First-principles data

At the DFT (r2SCAN) level, BaMg$_{2}$Si$_{2}$ (space group I4/mmm, tetragonal) (DFT-r2SCAN optimised crystal structure) shows a ρ₀λ product along a (constant mean free path approximation) of 59.2 ×10⁻¹⁶ Ω m², a c-axis ρ₀λ figure of merit in the constant-mean-free-path approximation of 78.3 ×10⁻¹⁶ Ω m² and a ρ·λ (constant-MFP model, with ρ taken as 3/Tr σ) of 64.4 ×10⁻¹⁶ Ω m².